Calculated properties

crystal, symmetry, theory, result
V2WOs, Fm-3m, r²SCAN, theoretical density 14.19 g/cc; cohesive energy E_c 6.66 eV atom⁻¹; total DOS at the Fermi energy 0.46 per eV per atom
CsPdF6, R-3, r²SCAN, theoretical density 4.32 g/cc; energy relative to the most stable decomposition products -18 meV atom⁻¹; cohesive energy E_c 3.06 eV atom⁻¹; total DOS at the Fermi energy 0.77 per eV per atom
Y3ThPSe5, P21/m, r2SCAN+rVV10, theoretical density 6.25 g/cc; energy relative to the most stable decomposition products 22 meV atom⁻¹; cohesive energy E_c 5.71 eV atom⁻¹
K2Hf3ZrO9, C2/m, r²SCAN, theoretical density 5.99 g/cc; cohesive energy E_c 6.80 eV atom⁻¹